DFT results

Calculations on TlSr2AtO6 in R3 with r2SCAN yield a r2SCAN gap without the coupling of 1.18 eV.
With r2SCAN, we obtain for K2PI5 in I4mm a r2SCAN gap without the coupling of 1.94 eV.
Calculations on C2H8Li2N10O3 in P-1 with r2SCAN yield a r2SCAN gap without the coupling of 4.14 eV.
With r2SCAN, we obtain for Al(SH)S in Pm a r2SCAN gap without the coupling of 4.03 eV.
With r2SCAN, we obtain for Cs2RbBr3 in Immm a r2SCAN gap without the coupling of 4.96 eV.
Calculations on SrCI in C2/m with r2SCAN yield a r2SCAN gap without the coupling of 3.11 eV.
With r2SCAN, we obtain for CsRbCu2ZrSe4 in P2 a r2SCAN gap without the coupling of 2.05 eV.
Calculations on Na8GeSi6O18 in R-3m with r2SCAN yield a r2SCAN gap without the coupling of 5.05 eV.
Calculations on CsPa(AsO4)2 in P-3m1 with r2SCAN yield a r2SCAN gap without the coupling of 3.11 eV.
With r2SCAN, we obtain for ICl3 in P-1 a r2SCAN gap without the coupling of 1.76 eV.
Calculations on K2Ag2GeS4 in Fddd with r2SCAN yield a r2SCAN gap without the coupling of 2.14 eV.
With r2SCAN, we obtain for Zn2BeO3 in Imm2 a r2SCAN gap without the coupling of 2.32 eV.